DFT results

Zr3AlN (Cmcm) was studied in GGA-PBEsol, where its formation energy from the elements equals -1.1 eV per atom.
titanyl sulfate (Pnma) was studied in HSE, where its formation energy from the elements equals -2.2 eV per atom. Experimentally, TiO(SO4) (phase not stated) has a formation enthalpy of -1637 kJ/mol (298 K).
Ba7Sr8NiO16 (C2/m) was studied in r²SCAN, where its formation energy from the elements equals -2.7 eV per atom.
Within HSE06+D3, Cu2HgSiS4 (Pmn21) is found to have a formation energy from the elements of -0.5 eV per atom.
Y4Te2Se (R-3m) was studied in r²SCAN, where its formation energy from the elements equals -1.4 eV per atom.
Cu15Cd8TiSn8Te16S16 (P1) was studied in r²SCAN+rVV10, where its formation energy from the elements equals -0.4 eV per atom.
Within r²SCAN, Sr2LaTa3O11 (Immm) is found to have a formation energy from the elements of -3.4 eV per atom.
Within r²SCAN+rVV10, Nb3O (R-3c) is found to have a formation energy from the elements of -1.0 eV per atom.
Within r²SCANh, In8Ga16Al7SbO48 (C2) (no spin) is found to have a formation energy from the elements of -2.2 eV per atom.
Within r²SCAN, NiZnAl4 (I4_1/amd) is found to have a formation energy from the elements of -0.3 eV per atom.
Within vdW-DF3-opt2, BaCu (P6_3/mmc) is found to have a formation energy from the elements of -0.1 eV per atom.
Tc4FeGe3 (P-31m) was studied in r²SCAN, where its formation energy from the elements equals 0.0 eV per atom.
AgZn2InTe4 (I-4) was studied in r²SCAN, where its formation energy from the elements equals -0.5 eV per atom.
Within r²SCAN, La7TmNb24O72 (Cm) (no spin) is found to have a formation energy from the elements of -3.1 eV per atom.
Within r²SCAN, YPt2Si (Pnma) is found to have a formation energy from the elements of -1.2 eV per atom.
Fe2Al3Si3 (P2_1/c) was studied in r²SCAN, where its formation energy from the elements equals -0.2 eV per atom.
Within r²SCAN, CaHf3N4 (P63/mmc) is found to have a formation energy from the elements of -1.9 eV per atom.
Within r²SCAN+rVV10, tantalum oxynitride (I4_1md) is found to have a formation energy from the elements of -2.1 eV per atom.
Ba2O(OH)2 (C2/m) was studied in r²SCAN, where its formation energy from the elements equals -2.2 eV per atom.
V2WOs (Fm-3m) was studied in r²SCAN, where its formation energy from the elements equals -0.3 eV per atom.
ordered CaZrGe1.75Si0.25O7 (P1) was studied in r²SCAN, where its formation energy from the elements equals -2.8 eV per atom.
Within r²SCAN, Ba5Ag2Au2 (Cmce) is found to have a formation energy from the elements of -0.5 eV per atom.
CrNi15Sb4 (P2_1/m) was studied in r²SCAN, where its formation energy from the elements equals -0.1 eV per atom.
Within r²SCAN, TiPtZn2 (Cmcm) is found to have a formation energy from the elements of -0.6 eV per atom.
Within r²SCAN, VAl10 (Fd-3m) is found to have a formation energy from the elements of -0.1 eV per atom.
ordered Hf0.2Zr0.8C (I4/mmm) was studied in GGA-PBEsol, where its formation energy from the elements equals -0.9 eV per atom.
Within r²SCAN+U, CrAsO4 (I41md) is found to have a formation energy from the elements of -1.8 eV per atom. When CrAsO4 (phase not stated) is measured, the formation enthalpy is -1062.1 kJ/mol (298.15 K).
Ca7ZnMo8O32 (P1) was studied in r²SCAN, where its formation energy from the elements equals -2.6 eV per atom.
Within r²SCAN+rVV10, Y3SbTe2 (P-3m1) is found to have a formation energy from the elements of -1.5 eV per atom.
Within r²SCAN, AuTl2Sn3 (P-3m1) is found to have a formation energy from the elements of 0.1 eV per atom.
Within r²SCAN, LiTbCu2P2 (P-3m1) is found to have a formation energy from the elements of -0.9 eV per atom.
LaPt3 (Pm-3m) was studied in r²SCAN, where its formation energy from the elements equals -0.9 eV per atom.